First-principles data

Hf5N6Zr [P-6m2], at 16 GPa by AM05 → density of electronic states g(E) within roughly 0.4 eV on either side of the Fermi level 0.229 states/eV per atom